Calculated properties

KInH2F4 in I422 | DFT (r2SCAN) | computed band-gap energy: 3.7 eV
rhombohedral RaIn2Br6 in R3 | HSEsol | computed band-gap energy: 3.4 eV
Al3BN2P2 in P-4m2, at 8 GPa | PBE0-1/3 | computed band-gap energy: 2.2 eV
monoclinic LuYO4 in Cm | hybrid DFT (HSE06) | computed band-gap energy: 5.9 eV
hexagonal HfZrTiN3 in P63mc | LAK | computed band-gap energy: 0.0 eV
monoclinic Ba6Te2S3Se in C2 | DFT (LDA) | computed band-gap energy: 1.6 eV
rhombohedral In3Al2NAs4 in R3m | DFT (r2SCAN) | computed band-gap energy: 0.0 eV
rhombohedral zinc telluride (ZnTe) in R3m | HISS+SOC | computed band-gap energy: 2.3 eV; vs measured: ZnTe (F-43m): band gap 2.26 eV (298 K)